First-principles data

Pm-3m ScRh3(111) on Pm-3m HoTl(111) | r²SCAN+rVV10 | interfacial work of separation 3.33 J/m² | smallest cross-interface atomic separation 2.74 Å | contact potential Vc 0.166 eV
1L-Mo0.25W0.75S2/1L-HfSSe | r²SCAN+rVV10 with HSE06 band edges (remark: this method failed a lab check: barrier for holes) | VBO (HfSSe relative to Mo0.25W0.75S2) -0.222 eV
R-3m Bi(0001) on Fm-3m Cu(111) | r²SCAN+rVV10 | interfacial work of separation 1.23 J/m² | smallest cross-interface atomic separation 2.62 Å | contact potential Vc -0.771 eV
Ti(0001) grown on MgTiO3(0001) | r²SCAN+rVV10 (remark: this method failed a lab check: work of separation) | interfacial work of separation 2.67 J/m²
tetragonal gadolinium copper arsenide (GdCuAs2) (P4/nmm, no. 129) | DFT-r2SCAN | −ΔE for reaction with Mg(s) 1.20 eV per Mg atom | weight gain in the first step of magnesium uptake 9.8 %
CuGaSe2(101) grown on TeO2(110) | r²SCAN+rVV10 | interfacial work of separation 0.478 J/m² | smallest cross-interface atomic separation 1.90 Å | interface dipole (ID) 1.26 eV
Cmcm VB(010) on I41/amd Zr9S2(001) | r²SCAN+rVV10 | interfacial work of separation 4.95 J/m² | smallest cross-interface atomic separation 2.52 Å | contact potential Vc -0.0331 eV
Tc(0001)/rhombohedral LaAlO3(0001) Schottky contact | r²SCAN+rVV10 with HSE06 band edges (remark: this method failed a lab check: a barrier's change between two metals on one substrate) | Schottky barrier Φn 1.46 eV | Schottky barrier Φp 3.78 eV
P63/mmc Zr(0001) on Fm-3m ZrO2(111) | r²SCAN+rVV10 | smallest cross-interface atomic separation 2.23 Å | interface dipole (ID) 0.553 eV
Cu2WS4 on MoSi2N4 | HSE06 with r²SCAN's spin-orbit shift | calculated band gap Eg of MoSi2N4 2.40 eV | calculated band gap Eg of Cu2WS4 2.48 eV
LaOF(001) grown on SrTiO3(100) | r²SCAN+rVV10 | interfacial work of separation 2.00 J/m² | smallest cross-interface atomic separation 1.96 Å | interface dipole (ID) 0.160 eV
TaO2(100) grown on MgCN2(01-12) | r²SCAN+rVV10 | smallest cross-interface atomic separation 1.95 Å | interface dipole (ID) 2.01 eV
WS2 on WSTe | r²SCAN+rVV10 | Eb 18.5 meV/Å^2 | separation between the two sheets 3.69 Å | interfacial dipole shift 0.105 eV
MgTe(11-20)/Ba2HfS4(001) interface | r²SCAN+rVV10 with HSE06 band edges | VBO (MgTe relative to Ba2HfS4) 0.316 eV | CBO (MgTe relative to Ba2HfS4) 1.81 eV
C2/m As2Te3(100) on Fd-3m Si(111), fit 3 | r²SCAN+rVV10 | smallest cross-interface atomic separation 2.39 Å
PdTe2/1L BiOCl junction | r²SCAN+rVV10 | rigid work of separation 0.219 J/m² | sheet-to-surface distance 3.38 Å | contact work function 4.79 eV | E_vac(with sheet) − E_vac(without sheet) -0.0353 eV
PbI2(0001) [4H polytype] grown on MgF2(101), lattice match 2 | r²SCAN+rVV10 | interfacial work of separation 0.162 J/m² | smallest cross-interface atomic separation 3.30 Å | interface dipole (ID) -0.190 eV
Li(110)/B(10-11) Schottky contact | r²SCAN+rVV10 with HSE06 band edges (remark: this method failed a lab check: a barrier's change between two metals on one substrate) | Schottky barrier Φn 1.25 eV | Schottky barrier Φp 0.798 eV
MgAl2Se4 on MoSi2N4 | HSE06 with r²SCAN's spin-orbit shift | calculated band gap Eg of MoSi2N4 2.40 eV | calculated band gap Eg of MgAl2Se4 2.10 eV
MgI2(0001)/GaAs(111)A interface, lattice match 2 | r²SCAN+rVV10 with HSE06 band edges | VBO (MgI2 relative to GaAs) -2.49 eV | CBO (MgI2 relative to GaAs) 0.338 eV
SiB3(010) grown on CuGaSe2(101) | r²SCAN+rVV10 | interfacial work of separation 1.74 J/m² | smallest cross-interface atomic separation 2.07 Å | interface dipole (ID) 0.712 eV
CeO2(111)/MoSe2(0001) interface | r²SCAN+rVV10 with HSE06 band edges | VBO (CeO2 relative to MoSe2) -1.83 eV | CBO (CeO2 relative to MoSe2) 0.246 eV
TaP(101) grown on cubic TaN(100), lattice match 2 | r²SCAN+rVV10 | interfacial work of separation 2.88 J/m² | smallest cross-interface atomic separation 2.37 Å | contact potential Vc 1.61 eV
R-3m GaGeTe(0001) on Cmcm Ta3N5(001) | r²SCAN+rVV10 with HSE06 band edges | VBO (GaGeTe relative to Ta3N5) 0.402 eV | CBO (GaGeTe relative to Ta3N5) -1.03 eV
X1 oxyorthosilicate-type La2SiO5(100)/Tl(0001) interface | r²SCAN+rVV10 with HSE06 band edges | Schottky barrier Φn 2.53 eV
monolayer SnO on Al(111) | r²SCAN+rVV10 | rigid work of separation 0.469 J/m² | sheet-to-surface distance 2.79 Å | contact work function 4.11 eV | E_vac(with sheet) − E_vac(without sheet) -0.304 eV
Pm-3m Rb3AuO(110) on Fm-3m Rb2O(110) | r²SCAN+rVV10 with HSE06 band edges | VBO (Rb3AuO relative to Rb2O) -0.0306 eV | CBO (Rb3AuO relative to Rb2O) -1.80 eV
I41/amd TiO2(112) on F-43m GaP(110), fit 2 | r²SCAN+rVV10 | interfacial work of separation 0.400 J/m² | smallest cross-interface atomic separation 1.86 Å | interface dipole (ID) -0.0296 eV
CuTe(001) grown on Mg3Sb2(0001) | r²SCAN+rVV10 | smallest cross-interface atomic separation 2.96 Å | interface dipole (ID) 0.807 eV
Al(111)/GaF3(0001) Schottky contact | r²SCAN+rVV10 with HSE06 band edges (remark: this method failed a lab check: a barrier's change between two metals on one substrate) | Schottky barrier Φn 1.53 eV | Schottky barrier Φp 6.23 eV
I-42d CuBS2(101) on C2/c BiVO4(010) | r²SCAN+rVV10 with HSE06 band edges | VBO (CuBS2 relative to BiVO4) 2.13 eV | CBO (CuBS2 relative to BiVO4) 1.72 eV
Y2MoO6(100)/Sr4P2O(001) interface | r²SCAN+rVV10 with HSE06 band edges | VBO (Y2MoO6 relative to Sr4P2O) -2.21 eV | CBO (Y2MoO6 relative to Sr4P2O) -0.784 eV